Crystal	Symmetry	Method	Arithmetic mean of the Voigt and Reuss shear moduli [GPa]	Hill Young's modulus E_H [GPa]	C11 [GPa]	C12 [GPa]	C13 [GPa]	C33 [GPa]
WZrLi2O6	R3	PET-OMat-S+D3(BJ) (machine-learned potential)	77.52	192.2	216.0	53.60	84.77	234.8